Relaxed structures from a DFT study of Pb substituting for Al at the Σ9 (221)[1-10] symmetric tilt grain boundary in fcc Al; one Pb atom per 0.48 nm² of boundary, pulled along its normal at 0 K with the lateral lattice held, 80-site bicrystal 5.6 Å across at its narrowest with boundaries 14 Å apart

They can include metastable forms, forms that only their symmetry keeps from distorting, and reference structures, such as a clean host or a free molecule. Many lattices were held, and may come from another functional. Learned potentials proposed many of the starting structures, and made any amorphous part.

A periodic cell (78 Al and 2 Pb atoms), relaxed in r2SCAN with the lattice held, which leaves a compressive stress of 1.9 GPa along z:
80
Lattice="5.6408 0 0 2.8204 8.4612 0 0 0 27.4244" pbc="T T T"
Al 4.285 4.884 0.657
Al 6.988 4.888 0.661
Pb 2.823 7.338 0.756
Al 5.641 7.361 1.221
Al 1.42 1.49 1.812
Al 4.215 1.489 1.814
Al 2.816 3.723 2.633
Al 5.637 3.708 2.671
Al 4.225 6.063 3.281
Al 7.046 6.064 3.279
Al 5.637 0 3.819
Al 5.637 8.454 3.802
Al 1.41 2.315 4.573
Al 4.222 2.316 4.576
Al 2.816 4.677 5.249
Al 5.636 4.685 5.248
Al 4.227 7.051 5.856
Al 7.045 7.053 5.851
Al 2.816 0.932 6.504
Al 5.638 0.931 6.504
Al 1.405 3.294 7.211
Al 4.227 3.294 7.211
Al 2.818 5.633 7.865
Al 5.636 5.635 7.86
Al 4.227 8.001 8.466
Al 7.047 8.01 8.466
Al 2.821 1.91 9.139
Al 5.633 1.911 9.143
Al 4.226 4.232 9.914
Al 7.046 4.225 9.897
Al 2.816 6.624 10.436
Al 5.637 6.624 10.434
Al 1.406 0.518 11.043
Al 4.227 0.502 11.082
Al 2.83 2.735 11.904
Al 5.625 2.734 11.905
Al 4.22 5.327 12.493
Pb 7.038 5.352 12.955
Al 2.873 7.802 13.056
Al 5.576 7.807 13.059
Al 4.231 3.232 14.294
Al 1.412 3.007 14.373
Al 2.855 0.926 15.121
Al 5.609 0.926 15.117
Al 4.229 6.965 15.468
Al 7.049 7.019 15.585
Al 2.814 4.675 16.223
Al 5.645 4.674 16.223
Al 1.411 2.339 17.032
Al 4.23 2.363 17.011
Al 2.827 8.413 17.629
Al 5.632 8.411 17.631
Al 4.229 6.092 18.226
Al 7.05 6.091 18.245
Al 2.819 3.775 18.925
Al 5.64 3.775 18.922
Al 1.41 1.396 19.601
Al 4.229 1.397 19.588
Al 2.82 7.509 20.244
Al 5.639 7.508 20.25
Al 4.231 5.187 20.889
Al 7.05 5.186 20.896
Al 5.64 2.838 21.538
Al 2.82 2.836 21.551
Al 1.41 0.458 22.218
Al 4.23 0.459 22.215
Al 2.82 6.604 22.895
Al 5.64 6.603 22.914
Al 4.238 4.283 23.508
Al 7.043 4.281 23.51
Al 2.82 1.87 24.128
Al 5.639 1.894 24.108
Al 4.225 8.021 24.917
Al 7.056 8.02 24.917
Al 2.821 5.675 25.553
Al 5.64 5.73 25.673
Al 1.442 3.308 26.021
Al 4.196 3.307 26.017
Al 2.818 1.002 26.847
Al 5.638 1.227 26.769

A periodic cell (78 Al and 2 Pb atoms), relaxed in r2SCAN with the lattice held, which leaves a tensile stress of 1.5 GPa along z:
80
Lattice="5.6408 0 0 2.8204 8.4612 0 0 0 28.2472" pbc="T T T"
Al 4.288 4.808 0.697
Al 6.992 4.807 0.702
Pb 2.819 7.282 0.689
Al 5.64 7.34 1.337
Al 1.417 1.444 1.887
Al 4.225 1.442 1.889
Al 2.82 3.69 2.745
Al 5.638 3.688 2.785
Al 4.219 6.049 3.399
Al 7.058 6.047 3.397
Al 5.639 8.439 3.941
Al 2.818 8.441 3.952
Al 1.411 2.302 4.731
Al 4.225 2.303 4.736
Al 2.816 4.665 5.419
Al 5.638 4.68 5.412
Al 4.229 7.044 6.041
Al 7.046 7.045 6.032
Al 2.815 0.926 6.709
Al 5.64 0.924 6.703
Al 1.404 3.294 7.423
Al 4.228 3.292 7.417
Al 2.818 5.634 8.093
Al 5.636 5.635 8.085
Al 4.226 8.001 8.713
Al 7.048 8.015 8.706
Al 2.819 1.916 9.39
Al 5.632 1.916 9.395
Al 4.226 4.241 10.185
Al 7.046 4.239 10.173
Al 2.807 6.633 10.728
Al 5.645 6.631 10.726
Al 1.405 0.531 11.34
Al 4.222 0.529 11.381
Al 2.821 2.777 12.237
Al 5.628 2.774 12.24
Al 4.227 5.341 12.789
Pb 7.048 5.4 13.427
Al 2.869 7.878 13.426
Al 5.572 7.873 13.43
Al 4.231 3.236 14.708
Al 1.411 2.992 14.807
Al 2.857 0.904 15.613
Al 5.609 0.904 15.615
Al 4.232 6.959 15.955
Al 7.053 6.998 16.115
Al 2.822 4.655 16.733
Al 5.642 4.653 16.733
Al 4.231 2.348 17.543
Al 1.413 2.335 17.554
Al 2.829 8.408 18.182
Al 5.633 8.407 18.181
Al 4.232 6.078 18.789
Al 7.052 6.077 18.813
Al 2.821 3.765 19.508
Al 5.643 3.765 19.505
Al 1.412 1.393 20.191
Al 4.231 1.393 20.179
Al 2.822 7.506 20.849
Al 5.641 7.504 20.857
Al 4.233 5.182 21.514
Al 7.052 5.18 21.522
Al 2.823 2.831 22.191
Al 5.641 2.832 22.18
Al 1.41 0.46 22.866
Al 4.232 0.46 22.863
Al 2.821 6.609 23.557
Al 5.642 6.609 23.581
Al 4.24 4.279 24.189
Al 7.043 4.278 24.188
Al 2.822 1.877 24.829
Al 5.64 1.89 24.818
Al 4.232 8.033 25.638
Al 7.052 8.032 25.639
Al 2.821 5.688 26.253
Al 5.64 5.727 26.411
Al 1.445 3.322 26.758
Al 4.196 3.321 26.757
Al 5.642 1.235 27.566
Al 2.821 0.988 27.664

A periodic cell (78 Al and 2 Pb atoms), relaxed in r2SCAN with the lattice held, which leaves a tensile stress of 2.8 GPa along z:
80
Lattice="5.6408 0 0 2.8204 8.4612 0 0 0 29.0699" pbc="T T T"
Al 3.546 3.913 0.454
Al 6.332 3.917 0.455
Pb 7.77 6.685 0.544
Al 4.937 7.976 1.476
Al 0.675 1.765 2.2
Al 3.56 1.76 2.202
Al 2.119 4.145 2.87
Al 4.938 4.201 2.863
Al 3.519 6.538 3.513
Al 6.352 6.538 3.501
Al 2.115 0.419 4.221
Al 4.935 0.404 4.225
Al 3.527 2.782 4.92
Al 6.343 2.784 4.915
Al 2.111 5.134 5.584
Al 4.935 5.151 5.586
Al 3.524 7.491 6.282
Al 6.342 7.49 6.269
Al 2.109 1.39 6.942
Al 4.937 1.393 6.937
Al 3.524 3.756 7.627
Al 6.342 3.759 7.646
Al 2.113 6.102 8.313
Al 4.932 6.099 8.307
Al 0.702 0 8.987
Al 3.525 0.029 8.964
Al 2.114 2.367 9.654
Al 4.932 2.365 9.657
Al 3.522 4.708 10.377
Al 6.343 4.707 10.41
Al 4.959 7.083 10.991
Al 7.728 7.083 10.993
Al 0.704 0.993 11.678
Al 3.522 0.983 11.704
Al 2.133 3.279 12.478
Al 4.92 3.275 12.472
Al 3.523 5.788 12.962
Al 4.912 8.166 13.75
Al 7.777 8.169 13.746
Pb 6.343 5.445 14.238
Al 2.138 2.79 15.265
Al 4.911 2.794 15.267
Al 0.704 0.545 16.028
Al 3.524 0.506 16.035
Al 4.909 6.676 16.738
Al 7.781 6.675 16.741
Al 3.525 4.314 17.257
Al 6.345 4.303 17.314
Al 2.12 1.975 18.06
Al 4.931 1.976 18.058
Al 3.525 8.11 18.767
Al 6.346 8.093 18.754
Al 2.115 5.733 19.405
Al 4.935 5.733 19.404
Al 3.526 3.409 20.062
Al 6.346 3.406 20.075
Al 2.119 1.059 20.785
Al 4.935 1.061 20.784
Al 6.347 7.166 21.447
Al 3.526 7.165 21.454
Al 2.116 4.831 22.132
Al 4.937 4.831 22.131
Al 3.526 2.482 22.798
Al 6.348 2.481 22.799
Al 2.117 0.115 23.491
Al 4.937 0.116 23.486
Al 3.527 6.276 24.207
Al 6.346 6.274 24.202
Al 2.117 3.922 24.816
Al 4.939 3.916 24.812
Al 0.709 1.517 25.479
Al 3.527 1.517 25.477
Al 7.759 7.706 26.349
Al 4.939 7.7 26.37
Al 3.54 5.345 26.922
Al 6.336 5.345 26.913
Al 4.937 2.941 27.399
Al 2.118 2.955 27.401
Al 0.72 0.802 28.46
Al 3.518 0.803 28.469

A periodic cell (78 Al and 2 Pb atoms), relaxed in r2SCAN with the lattice held, which leaves a tensile stress of 5.2 GPa along z:
80
Lattice="5.6408 0 0 2.8204 8.4612 0 0 0 29.8926" pbc="T T T"
Al 3.542 3.804 0.442
Al 6.331 3.801 0.446
Pb 7.76 6.622 0.56
Al 4.936 7.977 1.549
Al 0.68 1.76 2.311
Al 3.56 1.755 2.31
Al 2.121 4.165 2.93
Al 4.94 4.217 2.919
Al 3.523 6.558 3.622
Al 6.357 6.559 3.614
Al 2.12 0.439 4.368
Al 4.94 0.428 4.378
Al 3.532 2.824 5.044
Al 6.347 2.826 5.038
Al 2.116 5.171 5.731
Al 4.94 5.188 5.731
Al 3.53 7.53 6.466
Al 6.348 7.529 6.453
Al 2.114 1.444 7.119
Al 4.944 1.449 7.117
Al 3.529 3.809 7.818
Al 6.348 3.812 7.835
Al 4.937 6.146 8.526
Al 2.119 6.151 8.535
Al 0.709 0.063 9.208
Al 3.53 0.092 9.179
Al 2.12 2.439 9.895
Al 4.938 2.436 9.895
Al 3.53 4.769 10.658
Al 6.349 4.766 10.682
Al 4.963 7.164 11.246
Al 7.734 7.166 11.246
Al 0.708 1.081 11.945
Al 3.528 1.077 11.973
Al 2.138 3.362 12.844
Al 4.927 3.359 12.838
Al 3.526 5.904 13.255
Al 4.921 8.303 14.07
Al 7.776 8.308 14.068
Pb 6.348 5.498 14.702
Al 2.136 2.759 15.729
Al 4.92 2.763 15.732
Al 3.528 0.433 16.495
Al 0.708 0.468 16.48
Al 4.916 6.634 17.331
Al 7.777 6.633 17.334
Al 3.524 4.256 17.794
Al 6.346 4.253 17.844
Al 2.12 1.917 18.578
Al 4.933 1.917 18.577
Al 6.345 8.059 19.342
Al 3.525 8.071 19.358
Al 2.114 5.681 20.005
Al 4.934 5.682 20.003
Al 3.525 3.353 20.648
Al 6.345 3.353 20.66
Al 2.117 1.022 21.396
Al 4.934 1.022 21.394
Al 3.525 7.122 22.08
Al 6.345 7.124 22.072
Al 2.113 4.786 22.77
Al 4.934 4.786 22.77
Al 3.523 2.441 23.445
Al 6.346 2.441 23.449
Al 2.115 0.079 24.144
Al 4.934 0.078 24.141
Al 3.525 6.242 24.89
Al 6.344 6.239 24.882
Al 2.116 3.881 25.501
Al 4.936 3.875 25.498
Al 0.705 1.477 26.178
Al 3.525 1.478 26.176
Al 4.935 7.675 27.105
Al 7.755 7.679 27.094
Al 3.532 5.304 27.641
Al 6.337 5.303 27.625
Al 2.115 2.915 28.139
Al 4.935 2.904 28.138
Al 0.717 0.778 29.29
Al 3.515 0.78 29.295

A periodic cell (78 Al and 2 Pb atoms), relaxed in r2SCAN with the lattice held, which leaves a tensile stress of 4.7 GPa along z:
80
Lattice="5.6408 0 0 2.8204 8.4612 0 0 0 30.7154" pbc="T T T"
Al 3.541 3.836 0.479
Al 6.331 3.856 0.476
Pb 7.749 6.667 0.544
Al 4.936 7.975 1.541
Al 3.562 1.746 2.307
Al 0.681 1.754 2.304
Al 2.122 4.147 2.94
Al 4.938 4.194 2.933
Al 3.523 6.532 3.596
Al 6.357 6.533 3.592
Al 2.122 0.409 4.343
Al 4.941 0.396 4.354
Al 3.531 2.78 5.04
Al 6.348 2.781 5.031
Al 2.115 5.128 5.706
Al 4.943 5.144 5.706
Al 3.531 7.485 6.419
Al 6.349 7.484 6.417
Al 2.116 1.375 7.102
Al 4.943 1.379 7.099
Al 3.529 3.744 7.786
Al 6.348 3.744 7.8
Al 2.123 6.107 8.473
Al 4.933 6.102 8.464
Al 3.53 0.009 9.181
Al 3.529 8.45 9.212
Al 2.122 2.34 9.857
Al 4.936 2.338 9.861
Al 3.528 4.727 10.54
Al 6.348 4.713 10.517
Al 4.966 7.054 11.24
Al 7.731 7.056 11.241
Al 0.708 0.95 11.978
Al 3.529 0.987 12.025
Al 2.12 3.324 12.585
Al 4.942 3.318 12.589
Al 3.524 5.675 13.237
Al 4.93 7.958 14.009
Al 7.769 7.966 14.007
Pb 6.364 4.712 14.956
Al 0.713 0.185 16.416
Al 3.532 0.153 16.401
Al 2.137 2.616 16.871
Al 4.934 2.613 16.877
Al 4.941 6.839 18.14
Al 7.765 6.837 18.14
Al 3.533 4.412 18.666
Al 6.355 4.416 18.697
Al 2.123 2.049 19.581
Al 4.945 2.049 19.582
Al 3.532 8.189 20.229
Al 6.352 8.184 20.229
Al 2.124 5.812 20.862
Al 4.94 5.812 20.861
Al 3.532 3.499 21.559
Al 6.353 3.499 21.565
Al 2.124 1.136 22.323
Al 4.943 1.138 22.323
Al 3.532 7.239 22.946
Al 6.353 7.24 22.947
Al 2.121 4.911 23.652
Al 4.941 4.912 23.651
Al 3.53 2.563 24.337
Al 6.354 2.563 24.34
Al 2.121 0.178 25.028
Al 4.941 0.176 25.025
Al 3.531 6.346 25.762
Al 6.35 6.344 25.763
Al 2.119 3.989 26.382
Al 4.94 3.977 26.375
Al 0.709 1.571 27.046
Al 3.529 1.568 27.047
Al 4.939 7.758 27.968
Al 7.759 7.767 27.958
Al 3.538 5.386 28.509
Al 6.34 5.389 28.511
Al 2.116 2.994 28.995
Al 4.939 2.984 28.994
Al 0.717 0.847 30.132
Al 3.515 0.859 30.144

A periodic cell (78 Al and 2 Pb atoms), relaxed in r2SCAN with the lattice held, which leaves a tensile stress of 5.2 GPa along z:
80
Lattice="5.6408 0 0 2.8204 8.4612 0 0 0 31.5381" pbc="T T T"
Al 3.54 3.803 0.47
Al 6.332 3.815 0.468
Pb 7.739 6.642 0.571
Al 4.933 7.979 1.576
Al 0.68 1.76 2.345
Al 3.56 1.751 2.34
Al 4.934 4.209 2.947
Al 2.122 4.162 2.958
Al 3.519 6.549 3.635
Al 6.353 6.547 3.635
Al 2.121 0.431 4.393
Al 4.938 0.418 4.407
Al 3.53 2.813 5.082
Al 6.345 2.815 5.073
Al 2.111 5.16 5.763
Al 4.94 5.178 5.762
Al 3.526 7.526 6.483
Al 6.344 7.523 6.479
Al 2.112 1.426 7.158
Al 4.94 1.43 7.156
Al 3.525 3.784 7.862
Al 6.344 3.783 7.886
Al 2.119 6.158 8.538
Al 4.928 6.152 8.527
Al 3.525 0.064 9.24
Al 0.702 0.039 9.287
Al 2.116 2.373 9.963
Al 4.93 2.37 9.965
Al 3.521 4.79 10.612
Al 6.341 4.787 10.586
Al 4.956 7.145 11.319
Al 7.726 7.148 11.319
Al 0.699 0.997 12.167
Al 3.519 1.015 12.245
Al 2.107 3.408 12.643
Al 4.935 3.403 12.644
Al 3.514 5.755 13.323
Al 4.926 8.012 14.29
Al 7.753 8.016 14.287
Pb 6.339 5.117 14.852
Al 3.526 0.046 16.826
Al 0.706 0.072 16.821
Al 2.119 2.428 17.704
Al 4.94 2.433 17.702
Al 4.944 6.859 18.794
Al 7.767 6.858 18.795
Al 3.537 4.39 19.349
Al 6.358 4.39 19.355
Al 2.129 2.023 20.384
Al 4.949 2.022 20.379
Al 3.536 8.131 20.952
Al 6.357 8.128 20.953
Al 2.127 5.757 21.571
Al 4.945 5.758 21.57
Al 3.538 3.466 22.34
Al 6.357 3.467 22.337
Al 2.127 1.085 23.086
Al 4.949 1.087 23.085
Al 3.536 7.188 23.689
Al 6.358 7.191 23.691
Al 2.125 4.878 24.423
Al 4.947 4.879 24.423
Al 3.535 2.521 25.108
Al 6.357 2.521 25.108
Al 2.125 0.136 25.804
Al 4.945 0.134 25.8
Al 3.536 6.311 26.544
Al 6.355 6.308 26.544
Al 2.124 3.948 27.164
Al 4.945 3.937 27.158
Al 0.712 1.533 27.834
Al 3.533 1.531 27.834
Al 4.943 7.731 28.779
Al 7.763 7.738 28.769
Al 3.54 5.352 29.295
Al 6.346 5.354 29.301
Al 4.942 2.95 29.797
Al 2.118 2.959 29.798
Al 0.721 0.812 30.955
Al 3.517 0.838 30.987

A periodic cell (78 Al and 2 Pb atoms), relaxed in r2SCAN with the lattice held, which leaves a tensile stress of 5.5 GPa along z:
80
Lattice="5.6408 0 0 2.8204 8.4612 0 0 0 32.3608" pbc="T T T"
Al 3.536 3.801 0.45
Al 6.328 3.81 0.45
Pb 7.735 6.634 0.578
Al 4.927 7.992 1.605
Al 0.674 1.783 2.352
Al 3.555 1.773 2.35
Al 4.93 4.235 2.942
Al 2.117 4.186 2.959
Al 3.514 6.57 3.667
Al 6.35 6.566 3.67
Al 2.115 0.465 4.411
Al 4.934 0.452 4.426
Al 3.526 2.855 5.098
Al 6.341 2.857 5.086
Al 2.11 5.191 5.81
Al 4.937 5.209 5.806
Al 3.525 7.569 6.513
Al 6.342 7.568 6.499
Al 2.109 1.481 7.178
Al 4.939 1.486 7.177
Al 3.523 3.816 7.931
Al 6.343 3.819 7.954
Al 2.118 6.207 8.572
Al 4.928 6.203 8.561
Al 3.525 0.127 9.24
Al 0.702 0.105 9.307
Al 2.118 2.409 10.061
Al 4.929 2.407 10.06
Al 6.341 4.868 10.64
Al 3.521 4.878 10.661
Al 4.959 7.27 11.35
Al 7.723 7.273 11.351
Al 0.702 1.035 12.412
Al 3.521 1.061 12.514
Al 2.116 3.507 12.695
Al 4.931 3.502 12.695
Al 3.52 5.926 13.371
Al 4.931 8.129 14.652
Al 7.766 8.129 14.653
Pb 6.348 5.329 14.822
Al 3.577 8.455 17.339
Al 6.396 8.43 17.367
Al 2.18 2.225 18.528
Al 4.998 2.229 18.529
Al 4.956 6.837 19.471
Al 7.78 6.832 19.477
Al 3.55 4.325 20.059
Al 6.37 4.325 20.058
Al 2.123 1.979 21.194
Al 4.943 1.978 21.192
Al 3.535 8.058 21.681
Al 6.354 8.059 21.685
Al 2.126 5.686 22.299
Al 4.946 5.687 22.297
Al 3.535 3.416 23.142
Al 6.353 3.418 23.14
Al 2.122 1.018 23.862
Al 4.944 1.019 23.861
Al 3.531 7.125 24.447
Al 6.353 7.127 24.448
Al 2.12 4.832 25.216
Al 4.941 4.832 25.215
Al 3.53 2.465 25.892
Al 6.351 2.465 25.892
Al 2.119 0.082 26.592
Al 4.939 0.08 26.587
Al 3.53 6.265 27.34
Al 6.349 6.261 27.337
Al 2.12 3.898 27.957
Al 4.938 3.889 27.953
Al 0.707 1.489 28.631
Al 3.527 1.486 28.631
Al 4.937 7.696 29.593
Al 7.758 7.699 29.581
Al 3.534 5.314 30.098
Al 6.341 5.315 30.095
Al 2.114 2.922 30.604
Al 4.937 2.911 30.603
Al 0.716 0.789 31.783
Al 3.511 0.819 31.824

A periodic cell (78 Al and 2 Pb atoms), relaxed in r2SCAN with the lattice held, which leaves a tensile stress of 4.8 GPa along z:
80
Lattice="5.6408 0 0 2.8204 8.4612 0 0 0 32.7722" pbc="T T T"
Al 3.476 3.907 0.488
Al 6.267 3.912 0.487
Pb 7.692 6.731 0.556
Al 4.876 8.035 1.549
Al 0.615 1.813 2.317
Al 3.497 1.808 2.312
Al 4.872 4.257 2.943
Al 2.058 4.21 2.951
Al 3.456 6.593 3.623
Al 6.292 6.589 3.621
Al 2.057 0.475 4.356
Al 4.874 0.461 4.365
Al 6.283 2.845 5.05
Al 3.466 2.843 5.058
Al 2.049 5.187 5.739
Al 4.877 5.202 5.737
Al 3.465 7.556 6.44
Al 6.282 7.554 6.43
Al 2.051 1.442 7.117
Al 4.877 1.445 7.117
Al 3.464 3.795 7.819
Al 6.281 3.795 7.845
Al 4.868 6.17 8.47
Al 7.697 6.174 8.477
Al 3.464 0.076 9.201
Al 0.641 0.05 9.252
Al 2.055 2.374 9.91
Al 4.871 2.372 9.911
Al 3.461 4.798 10.533
Al 6.282 4.796 10.521
Al 4.898 7.156 11.267
Al 7.663 7.157 11.268
Al 0.64 0.978 12.168
Al 3.46 0.995 12.247
Al 2.049 3.399 12.551
Al 4.876 3.394 12.552
Al 3.46 5.742 13.216
Al 4.863 7.956 14.282
Al 7.697 7.956 14.285
Pb 6.277 5.219 14.659
Al 4.875 7.957 17.368
Al 7.69 7.963 17.365
Al 0.643 0.679 19.495
Al 3.463 0.681 19.497
Al 4.873 6.753 20.07
Al 7.691 6.757 20.084
Al 3.46 4.531 20.955
Al 6.279 4.531 20.956
Al 2.049 2.173 21.467
Al 4.87 2.172 21.465
Al 3.458 8.239 22.201
Al 6.278 8.238 22.202
Al 2.049 5.933 22.983
Al 4.868 5.931 22.981
Al 3.459 3.553 23.637
Al 6.28 3.554 23.639
Al 2.048 1.205 24.282
Al 4.871 1.206 24.278
Al 3.46 7.334 25.022
Al 6.279 7.335 25.02
Al 2.05 4.985 25.708
Al 4.87 4.986 25.705
Al 3.459 2.614 26.372
Al 6.282 2.615 26.374
Al 2.051 0.261 27.079
Al 4.87 0.26 27.077
Al 3.461 6.421 27.819
Al 6.281 6.419 27.817
Al 4.872 4.047 28.423
Al 2.052 4.057 28.429
Al 0.643 1.641 29.103
Al 3.461 1.639 29.103
Al 4.872 7.826 30.044
Al 7.693 7.833 30.031
Al 3.47 5.456 30.563
Al 6.272 5.456 30.559
Al 2.05 3.068 31.055
Al 4.873 3.057 31.053
Al 0.652 0.917 32.187
Al 3.452 0.927 32.205

A periodic cell (78 Al and 2 Pb atoms), relaxed in r2SCAN with the lattice held, which leaves a tensile stress of 4.6 GPa along z:
80
Lattice="5.6408 0 0 2.8204 8.4612 0 0 0 32.5665" pbc="T T T"
Al 3.474 3.912 0.488
Al 6.266 3.915 0.487
Pb 7.692 6.731 0.559
Al 4.876 8.035 1.544
Al 0.614 1.812 2.31
Al 3.496 1.807 2.305
Al 2.056 4.209 2.946
Al 4.871 4.256 2.938
Al 3.456 6.591 3.614
Al 6.291 6.588 3.611
Al 2.056 0.472 4.345
Al 4.873 0.459 4.354
Al 3.465 2.84 5.047
Al 6.282 2.843 5.039
Al 2.048 5.185 5.727
Al 4.877 5.2 5.725
Al 3.465 7.553 6.427
Al 6.282 7.552 6.416
Al 2.05 1.44 7.102
Al 4.876 1.444 7.101
Al 3.464 3.793 7.804
Al 6.281 3.793 7.83
Al 2.057 6.171 8.461
Al 4.868 6.168 8.454
Al 0.642 0.048 9.228
Al 3.464 0.074 9.18
Al 2.055 2.372 9.89
Al 4.87 2.37 9.891
Al 3.461 4.793 10.513
Al 6.282 4.792 10.504
Al 4.898 7.152 11.239
Al 7.664 7.153 11.24
Al 0.64 0.977 12.139
Al 3.46 0.994 12.213
Al 2.048 3.396 12.532
Al 4.875 3.39 12.534
Al 3.46 5.739 13.19
Al 4.864 7.956 14.233
Al 7.695 7.955 14.236
Pb 6.277 5.222 14.636
Al 4.873 7.961 17.208
Al 7.688 7.967 17.204
Al 0.639 0.68 19.32
Al 3.46 0.681 19.322
Al 4.869 6.75 19.892
Al 7.687 6.755 19.907
Al 3.457 4.526 20.769
Al 6.277 4.527 20.769
Al 2.047 2.17 21.288
Al 4.867 2.169 21.286
Al 3.456 8.236 22.02
Al 6.276 8.235 22.022
Al 2.046 5.929 22.796
Al 4.866 5.927 22.794
Al 3.456 3.55 23.451
Al 6.277 3.551 23.453
Al 2.045 1.202 24.098
Al 4.868 1.202 24.094
Al 3.457 7.33 24.832
Al 6.277 7.331 24.831
Al 2.047 4.981 25.518
Al 4.867 4.982 25.516
Al 3.456 2.61 26.182
Al 6.279 2.611 26.184
Al 2.048 0.256 26.887
Al 4.867 0.255 26.885
Al 3.458 6.416 27.626
Al 6.278 6.415 27.625
Al 4.869 4.044 28.23
Al 2.05 4.053 28.236
Al 0.641 1.637 28.908
Al 3.459 1.636 28.908
Al 4.87 7.822 29.847
Al 7.69 7.829 29.833
Al 3.468 5.453 30.368
Al 6.27 5.454 30.363
Al 2.048 3.065 30.856
Al 4.871 3.054 30.854
Al 0.65 0.913 31.982
Al 3.45 0.922 31.997

A periodic cell (78 Al and 2 Pb atoms), relaxed in PBEsol with the lattice held, which leaves a compressive stress of 1.2 GPa along z:
80
Lattice="5.6798 0 0 2.8399 8.5197 0 0 0 27.614" pbc="T T T"
Al 4.314 4.871 0.682
Al 7.048 4.876 0.685
Pb 2.848 7.367 0.712
Al 5.686 7.382 1.17
Al 1.428 1.505 1.803
Al 4.247 1.502 1.803
Al 2.839 3.734 2.67
Al 5.68 3.72 2.708
Al 4.256 6.111 3.282
Al 7.102 6.11 3.281
Al 0 0 3.811
Al 5.68 8.512 3.794
Al 1.424 2.323 4.611
Al 4.253 2.324 4.614
Al 2.839 4.719 5.284
Al 5.678 4.729 5.282
Al 4.259 7.105 5.884
Al 7.096 7.108 5.878
Al 2.837 0.937 6.546
Al 5.68 0.936 6.543
Al 1.416 3.33 7.259
Al 4.259 3.329 7.257
Al 2.84 5.678 7.925
Al 5.677 5.681 7.919
Al 4.258 8.057 8.52
Al 7.097 8.067 8.519
Al 2.843 1.942 9.189
Al 5.672 1.943 9.191
Al 4.257 4.274 10.008
Al 7.096 4.266 9.991
Al 2.834 6.675 10.522
Al 5.68 6.675 10.521
Al 1.416 0.546 11.095
Al 4.257 0.532 11.132
Al 2.849 2.764 11.999
Al 5.669 2.761 11.999
Al 4.25 5.403 12.633
Pb 7.087 5.416 13.094
Al 2.887 7.908 13.117
Al 5.622 7.912 13.119
Al 4.263 3.244 14.385
Al 1.424 3.001 14.454
Al 2.88 0.918 15.228
Al 5.646 0.918 15.225
Al 4.26 6.98 15.512
Al 7.1 7.058 15.698
Al 2.832 4.697 16.31
Al 5.689 4.696 16.31
Al 1.423 2.35 17.147
Al 4.261 2.375 17.129
Al 2.852 8.459 17.75
Al 5.668 8.456 17.752
Al 4.26 6.124 18.331
Al 7.099 6.124 18.363
Al 5.679 3.798 19.048
Al 2.84 3.798 19.052
Al 1.421 1.403 19.737
Al 4.258 1.401 19.721
Al 2.84 7.556 20.381
Al 5.678 7.554 20.391
Al 4.259 5.226 21.026
Al 7.097 5.224 21.037
Al 2.839 2.861 21.696
Al 5.677 2.859 21.681
Al 1.418 0.463 22.37
Al 4.258 0.463 22.365
Al 2.837 6.657 23.054
Al 5.677 6.657 23.086
Al 4.27 4.325 23.666
Al 7.085 4.321 23.667
Al 2.837 1.887 24.287
Al 5.674 1.911 24.27
Al 4.248 8.085 25.107
Al 7.105 8.084 25.107
Al 2.837 5.724 25.721
Al 5.676 5.801 25.904
Al 1.452 3.343 26.193
Al 4.218 3.343 26.19
Al 2.835 1.018 27.032
Al 5.674 1.26 26.962

A periodic cell (78 Al and 2 Pb atoms), relaxed in PBEsol with the lattice held, which leaves a tensile stress of 1.6 GPa along z:
80
Lattice="5.6798 0 0 2.8399 8.5197 0 0 0 28.4424" pbc="T T T"
Pb 2.833 7.299 0.625
Al 4.302 4.769 0.746
Al 7.049 4.766 0.749
Al 5.674 7.342 1.262
Al 1.42 1.446 1.868
Al 4.25 1.443 1.869
Al 2.837 3.682 2.803
Al 5.674 3.684 2.838
Al 4.244 6.092 3.387
Al 7.106 6.09 3.386
Al 2.835 8.496 3.931
Al 5.675 8.492 3.925
Al 1.418 2.302 4.782
Al 4.251 2.301 4.785
Al 5.674 4.727 5.445
Al 2.834 4.712 5.453
Al 4.255 7.101 6.066
Al 7.091 7.102 6.057
Al 2.831 0.931 6.758
Al 5.677 0.928 6.751
Al 1.41 3.34 7.467
Al 4.256 3.336 7.46
Al 2.836 5.685 8.162
Al 5.672 5.687 8.153
Al 4.253 8.06 8.774
Al 7.094 8.075 8.765
Al 2.836 1.966 9.433
Al 5.669 1.965 9.437
Al 4.252 4.295 10.294
Al 7.092 4.291 10.286
Al 2.821 6.697 10.833
Al 5.684 6.696 10.831
Al 1.412 0.583 11.38
Al 4.25 0.585 11.416
Al 2.837 2.824 12.35
Al 5.668 2.821 12.35
Al 4.253 5.445 12.955
Al 2.877 8.022 13.471
Al 5.623 8.02 13.473
Pb 7.094 5.49 13.592
Al 4.258 3.253 14.804
Al 1.418 2.98 14.876
Al 2.874 0.887 15.728
Al 5.643 0.889 15.729
Al 4.26 6.942 15.906
Al 7.1 7.039 16.255
Al 2.835 4.675 16.82
Al 5.68 4.675 16.819
Al 1.419 2.349 17.669
Al 4.256 2.361 17.662
Al 2.853 8.459 18.312
Al 5.66 8.455 18.312
Al 4.257 6.114 18.886
Al 7.097 6.114 18.939
Al 2.837 3.794 19.641
Al 5.676 3.793 19.635
Al 1.418 1.41 20.335
Al 4.254 1.403 20.318
Al 2.837 7.562 20.991
Al 5.673 7.559 21.008
Al 4.256 5.232 21.652
Al 7.093 5.229 21.67
Al 2.836 2.868 22.344
Al 5.672 2.861 22.326
Al 1.414 0.478 23.026
Al 4.253 0.477 23.02
Al 2.834 6.677 23.722
Al 5.673 6.676 23.774
Al 4.27 4.335 24.348
Al 7.077 4.332 24.349
Al 2.834 1.91 24.999
Al 5.671 1.922 24.992
Al 4.25 8.116 25.842
Al 7.095 8.115 25.84
Al 2.831 5.751 26.406
Al 5.671 5.849 26.757
Al 1.448 3.382 26.932
Al 4.217 3.384 26.932
Al 5.672 1.291 27.785
Al 2.832 1.018 27.857
